Simulation summary

InSc₂N₃ [Immm, #71], under 6 GPa pressure / MACE-MPA-0 (machine-learned potential) / mean atomic volume 11.5 Å3/atom
ordered YAlGe₀.₅Si₀.₅ [C2/m, #12], +3% biaxial strain parallel to (100) / DFT-r2SCAN / DOS within ~0.4 eV of EF 0.280 states/eV per atom
AuTlO₂ [P4mm, #99] / DFT (LDA) / calculated band gap 0.00 eV
TaVWN₃ [Amm2, #38], under 1.5 GPa pressure / vdW-DF-cx / calculated band gap 0.00 eV